compound & space group & method & cell volume per atom [Å³/atom] \\
\hline
orthorhombic AlCoB$_4$ & Cmmm, no. 65 & r²SCAN & 8.1 \\
orthorhombic FeDyB$_4$ & Cmmm, no. 65 & r²SCAN & 9.5 \\
orthorhombic Al$_{14}$ScN$_{15}$ & Cmc2$_1$, no. 36 & r²SCAN & 10.6 \\
orthorhombic CsNaY$_3$O$_2$F$_9$ & Ama2, no. 40 & r²SCAN+rVV10 & 15.6 \\
InAl2BiSb2 & Imm2 & r²SCAN+rVV10 & 31.8 \\
Mg30ZnCrO32 & P4/mmm & r²SCAN+U & 9.4 \\
BeCr2O4 & Fd-3m & r²SCAN+U & 8.9 \\
Al4SiS8 & I-4m2 & r²SCAN & 23.3 \\
monoclinic CuLi$_2$O$_3$ & C2/m, no. 12 & r²SCAN & 8.3 \\
cubic Cd$_{11}$Na$_2$ & Pm$\bar{3}$, no. 200 & r²SCAN & 22.7 \\
Ra2ZrTiO6 & Fm-3m & HSE06 & 14.0 \\
monoclinic SnPbS$_2$ & P2$_1$/m, no. 11 & r²SCAN+rVV10 & 25.3 \\